Computed values

We ran r²SCAN on Rh₄Zn₃Ge [P4/mmm, no. 123] and found that its unscreened plasma energy of free electrons is 5.72 eV, its lowest plasmon is 19.12 eV, its sunlight absorbed by an opaque piece is 43 %, its daylight through a 10 nm film is 24 %, its width of hyperbolic range is 0.00 eV and its mean interband ε2 from 800 to 2500 nm is 16.

We ran r²SCAN on YCu₂Al₅ [Immm, no. 71] and found that its unscreened plasma energy of free electrons is 4.81 eV, its least unscreened plasma energy over polarisations is 4.29 eV, its lowest plasmon is 15.18 eV, its sunlight absorbed by an opaque piece is 36 %, its daylight through a 10 nm film is 11 % and its width of hyperbolic range is 0.00 eV.